DFT results

formula & space group & case & theory & remark & result \\
\hline
Li2Al2SeS3 & P1 & P1 order with 58% unlike pairs & optB88-vdW & - & electron effective mass 0.31 m0 \\
W2Co3Cu & R-3m & - & mBEEF & - & heat of formation 0.1 eV per atom \\
HfV$_2$SSe$_5$ & P3m1, No. 156 & - & DFT-LDA & doubtful: it includes the strain energy of another functional's geometry & heat of formation -0.9 eV per atom \\
YSc6InN8 & C2/m & +3% biaxial strain in the (001) plane, other dimensions held & DFT (PBEsol) & doubtful: two programs disagree under PBEsol & strain-induced change in total energy 28.92 meV atom⁻¹ \\
strontium uranium copper sulfide (Sr$_2$UCu$_2$S$_5$) & C2/m, No. 12 & +1% uniaxial strain along [001] & hybrid DFT (HSE06) & - & magnetization M 0.2 μB per atom \\
barium thallium phosphide (Ba$_2$TlP$_2$) & Cmc2$_1$, No. 36 & - & DFT (r2SCAN) & doubtful & near-Fermi-level density of states (DOS, window half-width ≈ 0.2 eV) 0.291 states/eV per atom \\
lanthanum lithium bismuth sulfide (LaLi$_2$BiS$_4$) & P2/m, No. 10 & - & DFT (PBEsol) & - & heat of formation -1.3 eV per atom \\
C$_{22}$H$_{18}$Cl$_2$N$_2$Pd & P$\bar{1}$, No. 2 & at 6 GPa & HSE06+D3(BJ) & - & calculated minimum direct energy gap 3.534 eV \\
Ta-V-Mo compound TaV$_4$Mo & Cmmm, No. 65 & - & PET-OMat-S (machine-learned potential) & without LO-TO splitting & highest-frequency Γ mode without LO–TO splitting 284 cm⁻¹ \\
yttrium indium aluminum nitride (YIn$_3$AlN$_5$) & R3m, No. 160 & - & SevenNet-0 (machine-learned potential) & - & VRH shear modulus G 42.75 GPa; Young's modulus (Voigt–Reuss–Hill average) 114.4 GPa; C$_{11}$ 186.9 GPa; C$_{12}$ 84.50 GPa; C$_{13}$ 72.34 GPa; C$_{33}$ 229.6 GPa \\
yttrium rhodium hydride (YRhH$_6$) & R$\bar{3}$m, No. 166 & - & TASK & - & calculated VBM–CBM gap 1.8 eV \\
Sc-Co-Ga compound Sc$_5$Co$_4$Ga & P4/mmm, No. 123 & - & DFT-LDA & - & near-Fermi-level density of states (DOS, window half-width ≈ 0.2 eV) 0.577 states/eV per atom; largest atomic spin magnetic moment 0.000 μ_B \\